First-principles data

Within HSE06 on r²SCAN geometries, a Zn atom (bonded to 4 O; to 5 O without the defect; 2.20 Å from the defect) at an O vacancy (charge 0; the missing O was bonded to 1 Ga and 2 Zn; nearest metals Ga at 1.5 Å, Zn at 1.5 Å, Zn at 2.2 Å, Ga at 3.2 Å and Ga at 3.6 Å) in InGaZnO4 in the amorphous phase (remark: such values missed their lab check; a learned potential made the glass) is found to have a quadrupole coupling C_Q of ⁶⁷Zn of 13.2 MHz.